Computed values

Q: What does DFT-PBEsol give for W4S5Se3 [Pm, monoclinic] (45% unlike-species pairs, Pm ordering) (remark: doubtful: it includes the strain energy of another functional's geometry)?
A: The enthalpy of formation is -0.8 eV atom⁻¹.

Task: estimate the rev-vdW-DF2 result for LiFeAs [P4/nmm, tetragonal] (+0.5% [001] uniaxial strain).
Answer: near-Fermi-level density of states (DOS, window half-width ≈ 0.2 eV) 0.621 states/eV per atom, spin polarization near the Fermi level -36.43 % and maximum spin magnetic moment on a single atom 0.316 μ_B

Q: What does PW91 give for a sheet of MoVS4 (+0.8% uniaxial strain in its plane, at right angles to a shortest lattice vector)?
A: The near-Fermi-level density of states (DOS, window half-width ≈ 0.2 eV) is 0.523 states/eV per atom.

Task: estimate the DFT-PBE result for NiPd2In [F-43m, cubic].
Answer: V/N 16 A^3/atom

Task: estimate the DFT-PBE result for InScMn2O6 [P-3m1, trigonal] (collinear AFM, moments changing sign from one (0001) plane to the next) (remark: doubtful: it includes the strain energy of another functional's geometry).
Answer: energy referenced to the solution from a ferromagnetic initial guess -0.01 meV per Mn atom

Task: estimate the PBE+D3(BJ) result for PbSb4Te7 [P-3m1].
Answer: V/N 32 A^3/atom

Task: estimate the PET-OMat-S (machine-learned potential) result for HfV2C2Si [P3m1, trigonal] ((0001) plane strained biaxially by -3.6%, remaining dimensions unchanged).
Answer: strain energy per atom 43.08 meV atom⁻¹ and ⟨σ_∥⟩ (tension positive) -17.20 GPa

Q: What does DFT-PBE give for In3GaP4 [P-43m, cubic] ((111)-plane biaxial strain: -1.2%)?
A: The harmonic mean of the directional hole effective masses is 0.144 m_0, the strain energy per atom is 3.281 meV atom⁻¹ and the ⟨σ_∥⟩ (tension positive) is -1.745 GPa.

Task: estimate the GFN1-xTB (tight binding) result for Ga3PAs2 [P3m1, trigonal].
Answer: bulk modulus K 61 GPa

Task: estimate the DFT-r2SCAN result for La3Au4 [R-3, rhombohedral].
Answer: V/N 26 A^3/atom

Q: What does DFT-PBE give for KRbMn2F6 [Fm-3m] (+2.25% biaxial strain in the (001) plane)?
A: The V/N is 16 A^3/atom.

Task: estimate the DFT (LDA) result for HfTaSi2 [Cmmm, orthorhombic].
Answer: avg. Fermi velocity v_F 5.218 10⁵ m/s